tetragonal SnHfPb2O6 in P4/mmm, tetragonal by MACE-MPA-0 (machine-learned potential) -> lowest optical phonon at the zone centre (negative if imaginary) -110.9 cm⁻¹
hexagonal GaInTe3 in P63/mmc, hexagonal by DFT-PBEsol -> lowest optical phonon at the zone centre (negative if imaginary) -98.95 cm⁻¹
rhombohedral Ni4Ta3 in R-3, rhombohedral by EAM (force field) -> lowest optical phonon at the zone centre (negative if imaginary) 58.41 cm⁻¹
monoclinic HfSSe in P2/m, monoclinic, uniaxial strain ε = -0.5% along [001] by PET-OMat-S+D3(BJ) (machine-learned potential) -> lowest optical phonon at the zone centre (negative if imaginary) 59.55 cm⁻¹
wurtzite GaP in P63mc, +1.5% biaxial strain in the (0001) plane by DFT-PBE -> lowest optical phonon at the zone centre (negative if imaginary) 77.44 cm⁻¹
rhombohedral Al2RuScO6 in R3, rhombohedral by PET-OMat-S (machine-learned potential) -> lowest optical phonon at the zone centre (negative if imaginary) 209.0 cm⁻¹
monoclinic InCuF4 in C2/m, monoclinic, -2.4% equibiaxial strain in (001), other strain components zero by PET-OMat-S+D3(BJ) (machine-learned potential) -> lowest optical phonon at the zone centre (negative if imaginary) -43.60 cm⁻¹
wurtzite CdSe in P63mc, +0.8% biaxial strain in the (11-20) plane by DFT-PBEsol -> lowest optical phonon at the zone centre (negative if imaginary) 31.79 cm⁻¹
rhombohedral WTiCN in R3m, rhombohedral by PET-OMAD-S (machine-learned potential) -> lowest optical phonon at the zone centre (negative if imaginary) 193.8 cm⁻¹
R8 Si, +1% equibiaxial strain in (0001) by DFT-r2SCAN -> lowest optical phonon at the zone centre (negative if imaginary) 155.9 cm⁻¹
GaAlPAs in R3m, +0.5% biaxial strain in the (11-20) plane by DFT-PBEsol -> lowest optical phonon at the zone centre (negative if imaginary) 81.17 cm⁻¹
trigonal Pb3S2Se in P-3m1, trigonal by DFT-PBEsol -> lowest optical phonon at the zone centre (negative if imaginary) 45.62 cm⁻¹
tetragonal ordered In0.5Al0.5Sb in P-4m2, tetragonal by r2SCAN+rVV10 -> lowest optical phonon at the zone centre (negative if imaginary) 49.56 cm⁻¹
orthorhombic SrBaAs in Imm2, orthorhombic by MACE-MPA-0 (machine-learned potential) -> lowest optical phonon at the zone centre (negative if imaginary) 27.96 cm⁻¹
Sn2GeSi5 in Cm by DFT-PBEsol -> lowest optical phonon at the zone centre (negative if imaginary) 28.30 cm⁻¹
cubic Hg2GaK in F-43m, cubic, in the KIn2Ga lattice by PET-MAD-S 1.6 (machine-learned potential) -> lowest optical phonon at the zone centre (negative if imaginary) 45.04 cm⁻¹